Relaxed structures from a DFT study of these cases:
- the reaction Mg(acnac)* + F* + Hacnac(g) → Mg(acnac)2* + HF(g) (acnac = 4-iminopent-2-en-2-olate) at a top Mg atom (originally bonded to 5 F) on MgF2(110)
- the reaction Mg(acnac)2* → Mg vacancy + Mg(acnac)2(g) (acnac = 4-iminopent-2-en-2-olate) at a top Mg atom (originally bonded to 5 F) on MgF2(110)
- the reaction Mg* + 2 F* → Mg vacancy + MgF2(g) at a top Mg atom (originally bonded to 5 F) on MgF2(110)
- the reaction Mg* + 2 F* + 2 Hacnac(g) → Mg vacancy + Mg(acnac)2(g) + 2 HF(g) (acnac = 4-iminopent-2-en-2-olate) at a top Mg atom (originally bonded to 5 F) on MgF2(110)
- the vacancy left by removing a top Mg atom (originally bonded to 5 F) and 2 F on MgF2(110)
- the etch reaction MgF2(s) + 2 Hacnac(g) → Mg(acnac)2(g) + 2 HF(g) (acnac = 4-iminopent-2-en-2-olate) of bulk MgF2 (P42/mnm)
- a top Mg atom (originally bonded to 5 F) carrying 1 acnac (the surface has 1 F fewer; acnac = 4-iminopent-2-en-2-olate) on MgF2(110)
- a top Mg atom (originally bonded to 5 F) carrying 2 acnac (the surface has 2 F fewer; acnac = 4-iminopent-2-en-2-olate) on MgF2(110)

They can include metastable forms and reference structures, such as a clean host or a free molecule. Learned potentials proposed many of the starting structures, and made any amorphous part.

A slab (C10F94H16Mg48N2O2), relaxed in r2SCAN+rVV10 with the first 40 atoms held:
172
Lattice="13.0206 0 0 6.5103 12.1487 0 0 0 30" pbc="T T F"
F 0.002 -0.001 6
F 6.512 -0.001 6
F 6.512 3.036 6
F 13.023 3.036 6
F 6.512 6.074 6
F 13.022 6.073 6
F 6.512 9.111 6
F 13.022 9.111 6
Mg 6.51 1.518 7.135
Mg 13.02 1.518 7.135
Mg 6.51 4.555 7.135
Mg 13.02 4.555 7.135
Mg 6.51 7.592 7.135
Mg 13.02 7.592 7.135
Mg 6.51 10.629 7.135
Mg 13.02 10.629 7.135
F 2.028 1.517 7.167
F 4.482 1.518 7.162
F 8.538 1.517 7.167
F 10.992 1.518 7.162
F 4.481 4.555 7.162
F 8.538 4.554 7.167
F 10.992 4.554 7.162
F 15.048 4.555 7.167
F 4.481 7.592 7.163
F 8.538 7.591 7.167
F 10.992 7.591 7.162
F 15.048 7.592 7.167
F 8.538 10.629 7.167
F 10.992 10.629 7.162
F 15.048 10.629 7.167
F 17.503 10.629 7.162
Mg 3.255 -0.001 7.346
Mg 9.765 -0.001 7.346
Mg 3.255 3.036 7.346
Mg 9.765 3.036 7.346
Mg 3.255 6.074 7.346
Mg 9.765 6.073 7.346
Mg 9.765 9.11 7.346
Mg 16.275 9.111 7.346
F 6.497 0 8.543
F 13.01 -0.001 8.549
F 6.501 3.033 8.55
F 6.501 6.071 8.541
F 13.01 6.066 8.541
F 6.492 9.117 8.543
F 13.001 9.116 8.543
F 13.01 3.035 8.554
F 16.311 9.122 9.246
F 3.285 0.012 9.267
F 9.796 0.016 9.26
F 3.283 3.043 9.284
F 9.799 3.037 9.275
F 3.276 6.044 9.259
F 9.798 6.05 9.259
F 9.794 9.12 9.251
F 1.311 1.514 10.496
F 7.818 1.512 10.507
Mg 6.532 3.036 10.524
Mg 13.042 3.026 10.532
F 14.324 4.547 10.537
F 7.82 4.555 10.51
Mg 6.53 6.081 10.511
Mg 13.04 6.081 10.506
F 5.222 7.598 10.538
F 7.822 7.606 10.46
Mg 9.774 7.59 10.502
F 11.732 7.597 10.537
F 14.324 7.608 10.458
Mg 16.28 7.595 10.491
Mg 6.522 9.108 10.522
Mg 13.029 9.111 10.526
F 7.819 10.62 10.489
Mg 9.771 10.633 10.526
F 14.327 10.62 10.481
Mg 16.286 10.633 10.514
Mg 6.538 12.144 10.524
Mg 13.041 12.141 10.512
Mg 3.27 1.531 10.57
F 5.231 1.512 10.582
Mg 9.778 1.53 10.572
F 11.744 1.509 10.591
Mg 3.266 4.537 10.615
Mg 9.781 4.541 10.585
F 11.748 4.545 10.593
F 5.231 4.551 10.576
F 11.728 10.632 10.566
F 18.249 10.636 10.576
F 9.743 6.115 11.788
F 16.218 6.141 11.774
F 9.753 9.103 11.792
F 16.245 9.11 11.782
F 9.693 12.135 11.82
F 16.235 12.119 11.792
F 3.2 2.986 11.897
F 9.732 3.025 11.86
F 6.621 3.017 12.523
F 6.642 6.147 12.477
F 13.104 6.139 12.479
F 6.589 9.107 12.511
F 13.094 9.099 12.522
F 6.683 12.141 12.523
F 13.109 12.093 12.495
F 13.147 2.972 12.557
F 4.617 4.664 13.427
F 11.109 4.603 13.621
F 4.545 1.486 13.662
F 11.052 1.469 13.706
F 15.069 4.584 13.733
Mg 9.81 6.046 13.697
Mg 3.319 6.077 13.68
Mg 9.797 9.082 13.695
Mg 16.298 9.107 13.686
Mg 9.819 12.134 13.722
Mg 16.309 12.147 13.697
Mg 6.55 1.479 13.816
Mg 6.548 4.594 13.811
F 8.533 4.593 13.835
Mg 13.094 4.581 13.764
F 4.529 7.614 13.847
F 11.033 10.593 13.843
F 17.537 10.61 13.808
F 8.539 1.467 13.924
Mg 13.023 1.468 13.899
Mg 9.8 3.045 13.87
Mg 3.474 3.141 13.919
Mg 6.554 7.586 13.924
F 11.043 7.577 13.89
Mg 13.068 7.58 13.937
Mg 6.539 10.596 13.908
Mg 13.054 10.605 13.918
F 8.585 7.577 13.969
F 15.096 7.589 13.97
F 8.576 10.606 13.957
F 15.081 10.627 13.978
O 2.102 1.479 14.562
F 6.417 0.006 15.042
F 6.455 6.042 15.039
F 13.086 6.008 15.042
O 6.225 3.025 15.114
F 6.523 9.098 15.076
F 13.026 9.099 15.085
F 19.408 12.099 15.059
N 12.797 3.027 15.374
H 11.833 3.381 15.508
F 10.109 3.27 15.689
N 3.488 4.062 15.845
H 4.261 0.643 15.917
C 2.207 1.352 15.895
H 2.554 4.45 15.972
H 9.51 11.538 16.122
C 3.284 0.423 16.365
C 6.32 3.009 16.421
H 8.433 2.75 16.611
C 13.253 2.737 16.568
H 7.484 1.267 16.671
C 1.407 1.967 16.808
C 7.506 2.312 16.996
C 4.132 4.153 16.983
C 5.401 3.588 17.267
H 3.413 0.461 17.444
H 11.431 3.265 17.547
H 1.646 1.775 17.845
C 12.495 3.204 17.774
H 15.517 5.249 17.875
H 12.837 4.215 18.023
H 7.505 2.345 18.084
C 3.47 4.843 18.147
H 5.683 3.606 18.312
H 4.103 5.654 18.513
H 12.668 2.567 18.639
H 3.341 4.142 18.976

A slab (C10F94H16Mg48N2O2), relaxed in r2SCAN+rVV10 with the first 40 atoms held:
172
Lattice="13.0206 0 0 6.5103 12.1487 0 0 0 30" pbc="T T F"
F 0.002 -0.001 6
F 6.512 -0.001 6
F 6.512 3.036 6
F 13.023 3.036 6
F 6.512 6.074 6
F 13.022 6.073 6
F 6.512 9.111 6
F 13.022 9.111 6
Mg 6.51 1.518 7.135
Mg 13.02 1.518 7.135
Mg 6.51 4.555 7.135
Mg 13.02 4.555 7.135
Mg 6.51 7.592 7.135
Mg 13.02 7.592 7.135
Mg 6.51 10.629 7.135
Mg 13.02 10.629 7.135
F 2.028 1.517 7.167
F 4.482 1.518 7.162
F 8.538 1.517 7.167
F 10.992 1.518 7.162
F 4.481 4.555 7.162
F 8.538 4.554 7.167
F 10.992 4.554 7.162
F 15.048 4.555 7.167
F 4.481 7.592 7.163
F 8.538 7.591 7.167
F 10.992 7.591 7.162
F 15.048 7.592 7.167
F 8.538 10.629 7.167
F 10.992 10.629 7.162
F 15.048 10.629 7.167
F 17.503 10.629 7.162
Mg 3.255 -0.001 7.346
Mg 9.765 -0.001 7.346
Mg 3.255 3.036 7.346
Mg 9.765 3.036 7.346
Mg 3.255 6.074 7.346
Mg 9.765 6.073 7.346
Mg 9.765 9.11 7.346
Mg 16.275 9.111 7.346
F 6.496 0.002 8.548
F 6.502 6.07 8.548
F 13.01 6.067 8.542
F 6.494 9.116 8.544
F 13.003 9.117 8.544
F 19.521 12.147 8.546
F 6.503 3.032 8.559
F 13.011 3.035 8.553
F 16.307 9.115 9.246
F 3.284 0.01 9.267
F 9.792 0.013 9.256
F 3.282 3.044 9.281
F 9.794 3.035 9.269
F 3.277 6.046 9.26
F 9.795 6.056 9.256
F 9.792 9.123 9.252
F 1.308 1.512 10.493
F 7.815 1.512 10.526
Mg 6.531 3.037 10.547
Mg 13.042 3.028 10.531
F 14.324 4.549 10.531
F 7.819 4.552 10.521
Mg 6.529 6.077 10.528
Mg 13.039 6.081 10.509
F 5.22 7.595 10.546
F 7.822 7.604 10.469
Mg 9.775 7.595 10.503
F 11.733 7.599 10.536
F 14.322 7.607 10.463
Mg 16.279 7.591 10.499
Mg 6.523 9.106 10.521
Mg 13.029 9.113 10.527
F 7.82 10.622 10.492
Mg 9.77 10.636 10.532
F 14.325 10.623 10.487
Mg 16.285 10.627 10.508
Mg 6.533 12.142 10.52
Mg 13.036 12.143 10.52
Mg 3.266 1.528 10.557
F 5.226 1.518 10.589
Mg 9.778 1.525 10.564
F 11.745 1.51 10.585
Mg 3.266 4.542 10.607
F 5.228 4.549 10.579
Mg 9.78 4.546 10.568
F 11.748 4.547 10.585
F 11.726 10.632 10.564
F 18.249 10.631 10.566
F 3.197 0 11.83
F 9.749 3.032 11.833
F 9.76 6.114 11.78
F 16.203 6.135 11.782
F 9.753 9.108 11.796
F 16.244 9.109 11.782
F 16.25 12.109 11.778
F 3.174 2.981 11.88
F 6.639 6.143 12.496
F 13.098 6.128 12.486
F 6.59 9.111 12.509
F 13.09 9.099 12.524
F 6.678 12.14 12.515
F 13.072 12.09 12.505
F 6.603 3.014 12.567
F 13.153 2.987 12.558
F 4.616 4.651 13.391
F 4.559 1.519 13.715
F 11.057 1.461 13.669
F 11.096 4.594 13.664
Mg 3.322 6.067 13.696
Mg 9.808 6.056 13.686
Mg 9.791 9.091 13.7
Mg 16.29 9.101 13.686
Mg 9.83 12.147 13.735
Mg 16.317 12.135 13.681
F 8.539 1.444 13.822
Mg 6.544 1.469 13.845
Mg 9.807 3.035 13.813
F 8.538 4.603 13.798
Mg 13.091 4.587 13.793
F 15.066 4.588 13.793
F 4.523 7.615 13.842
F 17.538 10.601 13.81
Mg 13.017 1.469 13.884
Mg 3.414 3.137 13.858
Mg 6.535 4.585 13.889
Mg 6.548 7.59 13.92
F 11.037 7.587 13.878
Mg 13.062 7.581 13.939
Mg 6.541 10.599 13.905
F 11.032 10.6 13.86
Mg 13.055 10.604 13.927
F 8.581 7.581 13.969
F 15.09 7.581 13.972
F 8.577 10.621 13.952
F 15.081 10.624 13.966
O 2.089 1.507 14.537
F 13.034 6.021 15.051
F 6.411 6.072 15.062
F 6.53 9.104 15.073
F 13.027 9.098 15.089
F 12.953 12.145 15.064
F 19.413 12.107 15.054
H 7.765 2.856 15.377
N 6.754 3.018 15.411
N 12.739 3.016 15.364
H 11.77 3.338 15.502
O 3.869 3.861 15.619
F 9.93 3.105 15.663
H 4.248 0.667 15.919
C 2.201 1.401 15.873
H 9.469 11.579 16.103
C 3.262 0.458 16.351
C 13.229 2.765 16.552
C 6.47 2.88 16.715
C 1.412 2.036 16.782
C 4.17 3.885 16.848
H 8.526 2.66 17.29
H 3.38 0.491 17.43
H 7.559 1.194 17.362
C 5.302 3.274 17.385
H 15.276 4.701 17.36
C 7.545 2.269 17.57
H 11.398 3.214 17.551
H 1.666 1.863 17.818
C 12.468 3.218 17.761
C 3.272 4.685 17.752
H 3.642 5.715 17.77
H 12.757 4.252 17.978
H 5.355 3.236 18.465
H 7.366 2.413 18.633
H 12.688 2.614 18.639
H 3.281 4.319 18.779

A slab (C10F94H16Mg48N2O2), relaxed in r2SCAN+rVV10 with the first 40 atoms held:
172
Lattice="13.0206 0 0 6.5103 12.1487 0 0 0 30" pbc="T T F"
F 0.002 -0.001 6
F 6.512 -0.001 6
F 6.512 3.036 6
F 13.023 3.036 6
F 6.512 6.074 6
F 13.022 6.073 6
F 6.512 9.111 6
F 13.022 9.111 6
Mg 6.51 1.518 7.135
Mg 13.02 1.518 7.135
Mg 6.51 4.555 7.135
Mg 13.02 4.555 7.135
Mg 6.51 7.592 7.135
Mg 13.02 7.592 7.135
Mg 6.51 10.629 7.135
Mg 13.02 10.629 7.135
F 2.028 1.517 7.167
F 4.482 1.518 7.162
F 8.538 1.517 7.167
F 10.992 1.518 7.162
F 4.481 4.555 7.162
F 8.538 4.554 7.167
F 10.992 4.554 7.162
F 15.048 4.555 7.167
F 4.481 7.592 7.163
F 8.538 7.591 7.167
F 10.992 7.591 7.162
F 15.048 7.592 7.167
F 8.538 10.629 7.167
F 10.992 10.629 7.162
F 15.048 10.629 7.167
F 17.503 10.629 7.162
Mg 3.255 -0.001 7.346
Mg 9.765 -0.001 7.346
Mg 3.255 3.036 7.346
Mg 9.765 3.036 7.346
Mg 3.255 6.074 7.346
Mg 9.765 6.073 7.346
Mg 9.765 9.11 7.346
Mg 16.275 9.111 7.346
F 6.497 0.001 8.537
F 6.494 3.035 8.548
F 13.003 3.038 8.546
F 6.496 6.068 8.542
F 13 6.066 8.539
F 6.485 9.117 8.549
F 12.999 9.114 8.537
F 19.515 12.147 8.554
F 9.807 6.067 9.245
F 16.326 9.108 9.246
F 16.315 12.145 9.25
F 3.301 0.019 9.301
F 3.3 3.025 9.303
F 9.812 3.039 9.253
F 3.299 6.03 9.263
F 9.804 9.154 9.256
F 7.815 7.603 10.441
F 14.333 7.596 10.429
Mg 0.039 0.003 10.54
F 1.318 1.514 10.481
F 7.83 1.524 10.464
Mg 9.786 1.515 10.517
Mg 6.534 3.037 10.521
Mg 13.061 3.027 10.515
F 7.828 4.551 10.479
Mg 9.787 4.559 10.523
F 14.333 4.553 10.503
Mg 6.538 6.078 10.513
Mg 13.05 6.078 10.504
Mg 9.77 7.609 10.48
F 11.733 7.589 10.548
Mg 16.288 7.576 10.492
Mg 6.528 9.114 10.531
Mg 13.037 9.104 10.507
F 7.82 10.63 10.511
F 14.337 10.616 10.458
Mg 16.293 10.618 10.511
Mg 13.048 12.146 10.493
F 5.243 1.518 10.614
F 11.744 1.514 10.584
Mg 3.271 4.515 10.626
F 11.749 4.549 10.59
F 5.24 4.554 10.607
F 5.228 7.585 10.569
F 11.745 10.634 10.588
F 18.252 10.643 10.59
Mg 9.778 10.669 10.608
Mg 3.273 1.526 10.651
F 9.737 3.034 11.785
F 9.692 6.102 11.76
F 16.194 6.119 11.787
F 9.702 9.069 11.772
F 16.259 9.093 11.779
F 16.215 12.13 11.771
F 3.164 0.029 11.938
F 3.193 3.011 11.955
F 0.165 0.03 12.548
F 6.683 3.039 12.528
F 13.198 2.984 12.5
F 6.715 6.117 12.495
F 13.13 6.119 12.483
F 6.574 9.107 12.522
F 13.195 9.053 12.486
F 13.215 12.143 12.458
F 4.62 4.654 13.492
F 11.127 10.549 13.492
F 11.029 4.661 13.612
F 11.034 1.429 13.683
F 4.584 1.511 13.715
Mg 9.923 3.041 13.681
Mg 3.293 6.053 13.686
Mg 9.749 6.103 13.658
Mg 9.821 9.126 13.669
Mg 16.347 9.083 13.68
Mg 16.281 12.12 13.668
Mg 6.578 1.488 13.81
Mg 6.567 4.592 13.826
Mg 13.043 4.581 13.786
F 4.541 7.566 13.833
F 11.034 7.581 13.833
Mg 13.091 10.603 13.793
F 17.549 10.623 13.808
Mg 13.036 1.511 13.93
F 15.064 4.56 13.907
Mg 6.558 7.605 13.93
Mg 13.063 7.591 13.927
Mg 6.566 10.631 13.936
F 8.573 10.59 13.921
F 15.105 10.578 13.934
F 8.617 1.555 13.97
F 8.614 4.515 14.023
F 8.579 7.622 13.982
F 15.106 7.592 14.014
Mg 9.889 12.108 13.975
Mg 3.491 3.115 14.071
O 2.188 1.557 14.902
F 12.505 3.091 14.879
F 13.032 6.033 15.041
F 6.528 6.05 15.048
F 12.931 9.152 15.043
F 13.144 12.123 14.982
F 12.909 0.006 15.089
O 6.325 3.027 15.123
F 6.459 9.112 15.085
N 10.57 11.494 15.837
H 11.345 10.839 15.891
N 3.68 4.115 15.983
H 2.792 4.592 16.13
C 2.126 1.636 16.25
H 14.062 3.517 16.325
C 6.507 3.032 16.416
H 8.636 2.916 16.479
H 7.806 1.357 16.56
H 13.171 2.128 16.871
C 7.774 2.394 16.906
C 14.162 2.584 16.869
C 10.37 12.067 16.976
C 4.377 4.207 17.083
C 2.882 0.94 17.152
C 5.642 3.593 17.318
H 14.448 2.791 17.898
H 7.856 2.419 17.99
H 11.868 10.887 17.972
H 15.844 5.351 18.059
H 2.719 1.226 18.182
C 3.833 4.988 18.25
C 11.169 11.692 18.191
H 5.982 3.617 18.346
H 5.218 0.415 18.54
H 4.484 5.842 18.455
H 10.508 11.387 19.005
H 3.824 4.37 19.15
